Simulation summary

a tetragonal InGaAs2(001) [zincblende (100)]/orthorhombic LaAsTe(001) junction was studied in r²SCAN+rVV10 with HSE06 band edges, where its VBM of InGaAs2 relative to LaAsTe equals 0.296 eV and its CBM of InGaAs2 relative to LaAsTe equals 0.400 eV.
Within r²SCAN+rVV10 with HSE06 band edges, Fm-3m SrS(100) on P-3m1 Ge2Sb2Te5(0001) is found to have a VBM of SrS relative to Ge2Sb2Te5 of -0.873 eV and a CBM of SrS relative to Ge2Sb2Te5 of 2.21 eV.
Within r²SCAN+rVV10 with HSE06 band edges, a tetragonal K2MgH4(001)/rhombohedral Zn2SiO4(21-31) junction is found to have a VBM of K2MgH4 relative to Zn2SiO4 of 0.834 eV and a CBM of K2MgH4 relative to Zn2SiO4 of 0.587 eV.
a tetragonal InGaAs2(100) [zincblende (110)]/tetragonal CuInSe2(110) junction was studied in r²SCAN+rVV10 with HSE06 band edges, where its VBM of InGaAs2 relative to CuInSe2 equals 0.348 eV and its CBM of InGaAs2 relative to CuInSe2 equals 0.165 eV.
a cubic RbBr(100)/cubic Rb2PtCl6(100) junction was studied in r²SCAN+rVV10 with HSE06 band edges, where its VBM of RbBr relative to Rb2PtCl6 equals 0.00873 eV and its CBM of RbBr relative to Rb2PtCl6 equals 2.35 eV.
Within r²SCAN+rVV10 with HSE06 band edges, Pm-3m CsCl(110) on C2/m NiPS3(001) is found to have a VBM of CsCl relative to NiPS3 of 0.0898 eV and a CBM of CsCl relative to NiPS3 of 3.68 eV.
Pnma SrHfO3(001) on I-42d CuInSe2(110) was studied in r²SCAN+rVV10 with HSE06 band edges, where its VBM of SrHfO3 relative to CuInSe2 equals -2.68 eV and its CBM of SrHfO3 relative to CuInSe2 equals 2.32 eV.
a cubic SrSe(100)/tetragonal AgGaTe2(110) junction was studied in r²SCAN+rVV10 with HSE06 band edges, where its VBM of SrSe relative to AgGaTe2 equals -1.25 eV and its CBM of SrSe relative to AgGaTe2 equals 0.630 eV.
Within r²SCAN+rVV10 with HSE06 band edges, a cubic KCl(100)/cubic InAs(100) junction is found to have a VBM of KCl relative to InAs of -3.57 eV and a CBM of KCl relative to InAs of 2.73 eV.
Within r²SCAN+rVV10 with HSE06 band edges, a tetragonal BaTiO3(100)/cubic SrZrO3(100) junction is found to have a VBM of BaTiO3 relative to SrZrO3 of 0.0938 eV and a CBM of BaTiO3 relative to SrZrO3 of -1.47 eV.
Within r²SCAN+rVV10 with HSE06 band edges, Fm-3m NaCl(110) on C2/m Ga2O3(100) is found to have a VBM of NaCl relative to Ga2O3 of -0.340 eV and a CBM of NaCl relative to Ga2O3 of 2.18 eV.
Within r²SCAN+rVV10 with HSE06 band edges, a cubic MgO(100)/4H SiC(10-10) junction is found to have a VBM of MgO relative to SiC of -1.83 eV and a CBM of MgO relative to SiC of 1.72 eV.
Within r²SCAN+rVV10 with HSE06 band edges, a hexagonal AlN(11-20)/cubic CuCl(110) junction is found to have a VBM of AlN relative to CuCl of -2.16 eV and a CBM of AlN relative to CuCl of 1.12 eV.
Within r²SCAN+rVV10 with HSE06 band edges, a cubic Dy2O3(110)/orthorhombic Rb2S3(100) junction (remark: 4f levels left out) is found to have a VBM of Dy2O3 relative to Rb2S3 of -1.49 eV and a CBM of Dy2O3 relative to Rb2S3 of 1.60 eV.
a cubic Tl2PtCl6(110)/cubic CdS(110) junction was studied in r²SCAN+rVV10 with HSE06 band edges, where its VBM of Tl2PtCl6 relative to CdS equals -0.941 eV and its CBM of Tl2PtCl6 relative to CdS equals -0.491 eV.
Within r²SCAN+rVV10 with HSE06 band edges, a cubic La2O3(110)/tetragonal BaSrTi2O6(100) [perovskite (110)] junction is found to have a VBM of La2O3 relative to BaSrTi2O6 of -0.157 eV and a CBM of La2O3 relative to BaSrTi2O6 of 1.45 eV.